Compound & Symmetry & Theory & Result \\
\hline
ε-Ti2N & #136 & DFT (LDA) & density of states within about 0.2 eV of the Fermi level 0.463 states/eV per atom \\
SbI & #194 & DFT-r2SCAN & density of states within about 0.2 eV of the Fermi level 0.572 states/eV per atom \\
ordered Hf0.5Zr0.5Ge0.5Si0.5 & #123 & DFT-PBEsol & density of states within about 0.2 eV of the Fermi level 0.244 states/eV per atom; mean Fermi velocity 4.070 10⁵ m/s; shear modulus (Hill average) 48.92 GPa; Young's modulus (Hill average) 129.6 GPa; elastic constant C11 188.0 GPa; elastic constant C12 144.3 GPa \\
β-MoB2 & #166 & DFT-PBE & density of states within about 0.2 eV of the Fermi level 0.309 states/eV per atom \\